First-principles data

We ran PBEsol on cesium lead tribromide (CsPbBr3) (space group Pm-3m) (on the lattice of CsPbI3) and found that its mean distance to the nearest neighbour is 3.387 Å and its mean distance from the Br site to its 2 nearest neighbours is 3.128 Å. When Rh2AuAg (space group P2/m) is calculated with PBEsol, the theoretical band gap is 0.0 eV. When PtTeSe (space group P3m1) is calculated with optB88-vdW, the formation energy is -0.3 eV/atom. When TaNbAs2O10 (space group Pm) is calculated with PET-MAD-S 1.6 (machine-learned potential) (remark: without LO-TO splitting), the highest zone-center phonon is 944 cm-1.